First-principles data

| Crystal | System | Theory | Remark | Result |
|---|---|---|---|---|
| elementary step CH2NH* + * → CHNH* + H* on C54-TiSi2(111) with Si termination | - | harmonic transition-state theory on optB88-vdW//rev-vdW-DF2 | the same calculation in rev-vdW-DF2 missed its lab check on barriers | log10 of the forward rate coefficient in s⁻¹ at 200 °C 5.4; log10 of the forward rate coefficient in s⁻¹ at 300 °C 6.7; log10 of the forward rate coefficient in s⁻¹ at 400 °C 7.7; log10 kb (s⁻¹ per site, unit coverages) at 300 °C 6.8; log₁₀ of the surface reaction probability per collision from the gas phase at 300 °C 0.0 |
| the reaction SiHOC(CH3)(CHC(CH3)(O))* → SiOC(CH3)(CHC(CH3)(O))* + H* on Mo(110) | - | harmonic transition-state theory on RPBE//rev-vdW-DF2 | - | log10 of the forward rate coefficient in s⁻¹ at 200 °C 9.4; log10 of the forward rate coefficient in s⁻¹ at 300 °C 10.0; log10 of the forward rate coefficient in s⁻¹ at 400 °C 10.4; log10 kb (s⁻¹ per site, unit coverages) at 300 °C 9.4 |
| reaction Ru(EtCp)(dmpd)* → Ru(cyclo[C(CHCH3)CHCHCHCH])(dmpd)* + H* on Ru(0001) precovered with 5.0 O per nm² | 1.59 nm² cell, dmpd: 2,4-dimethylpentadienyl | harmonic transition-state theory on optB88-vdW//rev-vdW-DF2 | the same calculation in rev-vdW-DF2 missed its lab check on clean surfaces' barriers; the barrier may be too high, as the path starts above the reactants' lowest state; may be too fast, as any rise to the separated fragments isn't counted | log10 of the forward rate coefficient in s⁻¹ at 200 °C 3.4; log10 of the forward rate coefficient in s⁻¹ at 300 °C 5.0; log10 of the forward rate coefficient in s⁻¹ at 400 °C 6.1 |
| loss of one H atom from adsorbed AlH2(CH3) to the Al/Ir-terminated IrAl(110) surface, leaving AlH(CH3)* and H* | - | harmonic transition-state theory on optB88-vdW//rev-vdW-DF2 | the same calculation in rev-vdW-DF2 missed its lab check on barriers; a bond is so stretched that an adsorbate may be little more than its pieces | log10 of the forward rate coefficient in s⁻¹ at 200 °C 12.2; log10 of the forward rate coefficient in s⁻¹ at 300 °C 12.4; log10 of the forward rate coefficient in s⁻¹ at 400 °C 12.6; log10 kb (s⁻¹ per site, unit coverages) at 300 °C 9.8 |
| reaction CH2CH* → CH2C* + H* on Ru/Si-terminated CsCl-type RuSi(110) | - | harmonic transition-state theory on optB88-vdW//rev-vdW-DF2 | the same calculation in rev-vdW-DF2 missed its lab check on barriers | log10 of the forward rate coefficient in s⁻¹ at 200 °C 11.0; log10 of the forward rate coefficient in s⁻¹ at 300 °C 11.4; log10 of the forward rate coefficient in s⁻¹ at 400 °C 11.7; log10 kb (s⁻¹ per site, unit coverages) at 300 °C 10.5 |
| reaction Al(N(CH3)2)2Cl* → Al(N(CH3)2)Cl* + N(CH3)2* on Al-terminated θ-CuAl2(001) | - | harmonic transition-state theory on rev-vdW-DF2 | this method missed its lab check on barriers | log10 of the forward rate coefficient in s⁻¹ at 200 °C 8.0; log10 of the forward rate coefficient in s⁻¹ at 300 °C 9.0; log10 of the forward rate coefficient in s⁻¹ at 400 °C 9.7; log10 kb (s⁻¹ per site, unit coverages) at 300 °C 10.0; log₁₀ of the surface reaction probability per collision from the gas phase at 300 °C 0.0 |
| reaction between surface-bound Ta(NH)Br4 and one hydrogen adatom to give Ta(NH)Br3 and HBr, both adsorbed, on the N-terminated (10-11) face of epsilon-phase TaN | - | harmonic transition-state theory on optB88-vdW//rev-vdW-DF2 | the same calculation in rev-vdW-DF2 missed its lab check on barriers; only an estimate, as no saddle converged | log10 of the forward rate constant in site⁻¹ s⁻¹ at 200 °C and unit coverages -5.4; log10 of the forward rate constant in site⁻¹ s⁻¹ at 300 °C and unit coverages -2.2; log10 of the forward rate constant in site⁻¹ s⁻¹ at 400 °C and unit coverages 0.0; log10 kb (s⁻¹ per site, unit coverages) at 300 °C 12.0 |
| splitting of adsorbed Al(CH3CH(CH2)CH3)3F into surface-bound Al(CH3CH(CH2)CH3)3 and one fluorine adatom on the aluminum-terminated (110) face of Al3Ta | - | harmonic transition-state theory on RPBE//rev-vdW-DF2 | - | log10 of the forward rate coefficient in s⁻¹ at 200 °C 3.9; log10 of the forward rate coefficient in s⁻¹ at 300 °C 5.6; log10 of the forward rate coefficient in s⁻¹ at 400 °C 6.8; log10 kb (s⁻¹ per site, unit coverages) at 300 °C 11.7 |